First-principles data

an adatom of Sn on free-standing monolayer h-BN by r2SCAN+rVV10 (remark: the conduction band edge is a weakly bound state; such values missed their lab check) => transition level below conduction band (+2/+1) 6.96 eV, transition level below conduction band (+1/0) 4.44 eV, transition level below conduction band (0/-1) 0.89 eV
O interstitial in an amorphous Ga-Zn mixed oxide (Ga:Zn = 2:1 by moles of metal), at a site where it relaxes in charge state 0 to a peroxide ion, with O–Ga bonds of 2.06 and 2.22 Å on one O and 1.95 and 2.08 Å on the other by HSE06 (relaxed in HSE06) (remark: a learned potential made the glass; not checked against measurements, and a related check on crystals missed; one site in one model) => transition level below conduction band (0/-1) 1.32 eV, transition level below conduction band (-1/-2) 1.54 eV, transition level above valence band (0/-2) 1.40 eV, transition level above valence band (0/-1) 1.51 eV, transition level above valence band (-1/-2) 1.29 eV
N on O's site in amorphous In-Ga-Zn oxide (In:Ga:Zn = 5:1:3), at an O site originally bonded to Zn at 1.99 Å, In at 2.08 Å, Zn at 2.12 Å, In at 2.19 Å by r²SCAN (remark: a learned potential made the glass; not checked against measurements, and a related check on crystals missed; the RPA puts such levels lower in energy; one site in one model; may include the glass's own relaxation) => transition level below conduction band (+1/-1) 0.33 eV
O interstitial in an amorphous In-Ga mixed oxide (In:Ga = 3:1 by moles of metal), at a site where it relaxes in charge state 0 to a peroxide ion, with O–In bonds of 2.09 and 2.23 Å on one O and 2.20 and 2.22 Å on the other by HSE06 (relaxed in HSE06) (remark: a learned potential made the glass; not checked against measurements, and a related check on crystals missed; one site in one model) => transition level below conduction band (0/-1) 0.11 eV, transition level below conduction band (-1/-2) 0.96 eV, transition level above valence band (0/-2) 1.71 eV, transition level above valence band (0/-1) 2.13 eV, transition level above valence band (-1/-2) 1.28 eV
O interstitial in an amorphous Ga-Zn mixed oxide (Ga:Zn = 5:1 by moles of metal), at a site where it rests at charge 0 as a peroxide ion, with O bonded to Ga at 1.89 Å, and O bonded to Ga at 1.93 Å, Ga at 1.96 Å by DD-PBE0 (remark: a learned potential made the glass; not checked against measurements, and a related check on crystals missed; a single hole may be bound too weakly; one site in one model) => transition level below conduction band (0/-1) 1.28 eV, transition level below conduction band (-1/-2) 2.44 eV, transition level above valence band (0/-1) 3.37 eV, transition level above valence band (-1/-2) 2.20 eV
low-density amorphous InGaZnO4 (4.75 g/cm³) with one O atom replaced by N, O site with d(O–Ga) = 1.81 Å and d(O–In) = 2.05, 2.21 Å in the defect-free cell by DD-PBE0 (remark: a learned potential made the glass; not checked against measurements, and a related check on crystals missed; a single hole may be bound too weakly; one site in one model; may include the glass's own relaxation) => transition level below conduction band (+1/0) 2.31 eV, transition level below conduction band (0/-1) 1.38 eV, transition level above valence band (+1/0) 2.01 eV, transition level above valence band (0/-1) 2.93 eV
O interstitial in an amorphous In-Ga mixed oxide (In:Ga = 1:1 by moles of metal), site that forms a peroxide in charge state 0, with one O bonded to Ga at 1.92 Å and In at 2.27 Å and the other to Ga at 1.91 and 2.05 Å by r²SCAN (remark: a learned potential made the glass; not checked against measurements, and a related check on crystals missed; a single hole may be bound too weakly; one site in one model) => transition level below conduction band (0/-1) 0.25 eV, transition level below conduction band (-1/-2) 0.80 eV, transition level above valence band (0/-1) 1.35 eV, transition level above valence band (-1/-2) 0.80 eV
H at an interstitial site in amorphous In-Ga-Zn oxide (In:Ga:Zn = 3:2:1 at. ratio), site mean by r²SCAN (remark: a learned potential made the glass; not checked against measurements; the RPA puts such levels lower in energy; some of its traps are shallow in r2SCAN, and may ionise in a larger cell) => transition level below conduction band (+1/-1) -0.96 eV, transition level below conduction band (+1/-1, after any downhill hop at each charge) -0.97 eV
V_O in amorphous In-Ga-O (In:Ga = 1:2 at. ratio), structure 2, 180 atoms per cell by HSE06 (remark: a learned potential made the glass; not checked against measurements; the RPA puts such levels lower in energy; corrected for the glass's own relaxation) => transition level below conduction band (+2/0, between each charge's most stable site) 0.05 eV
V_O in amorphous In-Zn-O (In:Zn = 1:5 at. ratio), structure 1, 150 atoms per cell by HISS (remark: a learned potential made the glass; not checked against measurements; corrected for the glass's own relaxation) => transition level below conduction band (+2/0, between each charge's most stable site) 0.08 eV
nitrogen-on-oxygen substitutional defect in amorphous indium-gallium-zinc oxide (In:Ga:Zn molar ratio of 2:1:1), at an O position whose bonds to In were 2.10, 2.17, 2.19 and 2.38 Å long before the defect was created by HSE06 (relaxed in HSE06) (remark: a learned potential made the glass; not checked against measurements, and a related check on crystals missed; one site in one model) => transition level below conduction band (0/-1) 1.13 eV, transition level above valence band (0/-1) 1.39 eV
O interstitial in an amorphous In-Zn mixed oxide (In:Zn = 1:1 by moles of metal), at a site where it rests at charge 0 as a peroxide ion, with O bonded to Zn at 1.99 Å, Zn at 2.16 Å, In at 2.21 Å, and O bonded to Zn at 2.12 Å, Zn at 2.19 Å, In at 2.30 Å by HISS (remark: a learned potential made the glass; not checked against measurements, and a related check on crystals missed; a single hole may be bound too weakly; one site in one model) => transition level below conduction band (0/-1) 0.66 eV, transition level below conduction band (-1/-2) 1.29 eV, transition level above valence band (0/-1) 2.30 eV, transition level above valence band (-1/-2) 1.67 eV
self-trapped holes (a peroxide at charge +2) in amorphous In-Ga-Zn oxide (In:Ga:Zn = 1:3:6), on atoms within a few Å of an O site at the top of the valence band, originally bonded to Zn at 1.83 Å, Zn at 1.84 Å, Zn at 1.89 Å by HISS (remark: a learned potential made the glass; not checked against measurements, and a related check on crystals missed; one site in one model) => transition level below conduction band (+2/0) 2.76 eV, transition level above valence band (+2/0) 0.88 eV
O interstitial in an amorphous In-Ga mixed oxide (In:Ga = 2:1 by moles of metal), site hosting a peroxo group at defect charge 0, one O having Ga neighbors at 1.96 and 2.23 Å, its partner Ga at 1.96 Å and In at 2.28 Å by HISS (remark: a learned potential made the glass; not checked against measurements, and a related check on crystals missed; one site in one model) => transition level below conduction band (0/-2) 1.27 eV, transition level above valence band (0/-2) 2.10 eV
interstitial O2 molecule in a-InGaZnO of composition In:Ga:Zn = 5:1:6, at a site beside a void where it rests at charge 0 as a triplet O2 molecule, with O bonded to Zn at 2.33 Å, and O bonded to In at 2.56 Å by HSE06 (relaxed in HSE06) (remark: a learned potential made the glass; not checked against measurements, and a related check on crystals missed; one site in one model; includes a lasting rearrangement of the glass) => transition level below conduction band (0/-1) 0.75 eV
defect of charge +2 consisting of holes self-trapped as a peroxide in an amorphous oxide of indium, gallium and zinc in the atomic ratio 2:3:1, on atoms up to a few Å from a valence-band-edge O atom initially bound to Ga at 1.86 Å, Zn at 1.88 Å and In at 2.06 Å by HSE06 (remark: a learned potential made the glass; not checked against measurements, and a related check on crystals missed; one site in one model; includes a lasting rearrangement of the glass) => transition level below conduction band (+2/0) 1.92 eV, transition level above valence band (+2/0) 0.69 eV
O interstitial in an amorphous In-Zn mixed oxide (In:Zn = 1:2 by moles of metal), at a site where it rests at charge 0 as a peroxide ion, with O bonded to Zn at 2.00 Å, Zn at 2.07 Å, In at 2.24 Å, and O bonded to In at 2.19 Å, In at 2.51 Å by HSE06 (relaxed in HSE06) (remark: a learned potential made the glass; not checked against measurements, and a related check on crystals missed; one site in one model; a lower form of another sort isn't counted) => transition level below conduction band (0/-1) 0.03 eV, transition level below conduction band (-1/-2) 1.51 eV, transition level above valence band (0/-1) 2.16 eV, transition level above valence band (-1/-2) 0.69 eV
F on O's site in amorphous In-Ga-Zn oxide (In:Ga:Zn = 1:2:1), at an O site originally bonded to Ga at 1.83 Å, Zn at 1.91 Å, Ga at 1.97 Å by r²SCAN (remark: a learned potential made the glass; not checked against measurements; one site in one model; may include the glass's own relaxation; the ion has left its site, so it's more like an interstitial near a neutral vacancy) => transition level below conduction band (+1/-1) -0.57 eV
nitrogen-on-oxygen substitutional defect in amorphous indium-gallium-zinc oxide (In:Ga:Zn molar ratio of 4:2:3), O site originally coordinated by Ga (1.80 Å), Zn (1.89 Å) and In (2.14 Å) by HSE06 (relaxed in HSE06) (remark: a learned potential made the glass; not checked against measurements, and a related check on crystals missed; one site in one model) => transition level below conduction band (+1/0) 0.78 eV, transition level below conduction band (0/-1) 1.05 eV, transition level above valence band (+1/-1) 1.38 eV, transition level above valence band (+1/0) 1.51 eV, transition level above valence band (0/-1) 1.24 eV
O interstitial in an amorphous Ga-Zn mixed oxide (Ga:Zn = 1:1 by moles of metal), at a site where it rests at charge 0 as a peroxide ion, with O bonded to Zn at 2.02 Å, Ga at 2.04 Å, Zn at 2.25 Å, and O bonded to Zn at 1.99 Å, Zn at 2.02 Å by DD-PBE0 (remark: a learned potential made the glass; not checked against measurements, and a related check on crystals missed; a single hole may be bound too weakly; one site in one model) => transition level below conduction band (0/-1) 1.55 eV, transition level below conduction band (-1/-2) 2.48 eV, transition level above valence band (0/-1) 2.89 eV, transition level above valence band (-1/-2) 1.96 eV
chlorine-on-oxygen substitutional defect in amorphous indium-gallium-zinc oxide (In:Ga:Zn molar ratio of 2:2:1), O site with d(O–Ga) = 1.86 Å and d(O–In) = 2.09, 2.23 Å in the defect-free cell by HSE06 (remark: a learned potential made the glass; not checked against measurements; one site in one model; the ion has left its site, so it's more like an interstitial near a neutral vacancy) => transition level below conduction band (+1/-1) -0.51 eV
nitrogen-on-oxygen substitutional defect in amorphous indium-gallium-zinc oxide (In:Ga:Zn molar ratio of 1:3:2), O site, first coordination shell in the undefected structure: 2 Ga (1.82, 1.88 Å) + 1 Zn (1.94 Å) by HISS (remark: a learned potential made the glass; not checked against measurements, and a related check on crystals missed; a single hole may be bound too weakly; one site in one model) => transition level below conduction band (+1/0) 2.00 eV, transition level below conduction band (0/-1) 1.22 eV, transition level above valence band (+1/0) 1.68 eV, transition level above valence band (0/-1) 2.47 eV
F on O's site in amorphous In-Zn oxide (In:Zn = 2:1), at an O site originally bonded to In at 2.07 Å, In at 2.15 Å, In at 2.23 Å, In at 2.52 Å by HISS (remark: a learned potential made the glass; not checked against measurements; one site in one model; the ion has left its site, so it's more like an interstitial near a neutral vacancy) => transition level below conduction band (+1/-1) -0.76 eV
interstitial O in amorphous In-Zn oxide (In:Zn = 5:1), at a site where it rests at charge 0 as a peroxide ion, with O bonded to In at 2.19 Å, In at 2.20 Å, In at 2.64 Å, and O bonded to In at 2.13 Å, In at 2.29 Å by HSE06 (remark: a learned potential made the glass; not checked against measurements, and a related check on crystals missed; a single hole may be bound too weakly; one site in one model) => transition level below conduction band (-1/-2) 0.52 eV, transition level above valence band (-1/-2) 1.38 eV